Calculated properties

In2BP3 (I-4m2, no. 119) by PBEsol -> Debye temperature from elastic constants 362.0 K
Ca2GaSbO6 (C2/m) by PBEsol -> Debye temperature from elastic constants 546.2 K